| Formula | Symmetry | System | Theory | Remark | Result |
|---|---|---|---|---|---|
| rock-salt titanium mononitride | Fm-3m | Y_{Ti}, 1 in 16 | OFR2 | doubtful | energy of substitution 1.34 eV |
| ZrSc2N3 | Immm | (001) face, 14.3 Å film | r²SCAN+D3(BJ) | - | calculated bandgap energy 0.00 eV |
| Ga2AuRhSr | P4/nmm | (110) face, 6.5 Å film | rev-vdW-DF2 | - | workfunction 3.76 eV |
| GaIn2P2As | I-4m2 | (100) face, 6.1 Å film | HSE | - | valence band maximum below the vacuum level 5.39 eV |
| Zr2Hf3S5Se5 | Cm | ultrathin sheet, 2 layers | r²SCAN+D3(BJ) | - | CBM depth below vacuum 5.14 eV |
| BaMgH4 | Cmcm | - | GGA-PBEsol | - | formation energy from the elements -0.45 eV/atom |
| Co2PdNi | P-6m2 | (11-20) surface, 7.7 Å film | r²SCAN | - | DOS within ~0.2 eV of EF 0.813 states/eV per atom; near-EF spin polarization -68.34 %; maximum local spin moment 2.138 Bohr magnetons |
| NiCu2Al | Cm | neutral Cu vacancy (next to 3 Al and 9 Cu), 36-atom cell | r²SCAN | - | mean outward relaxation of the nearest neighbours around the defect -0.015 angstrom; maximum change in position of a host atom 0.033 angstrom |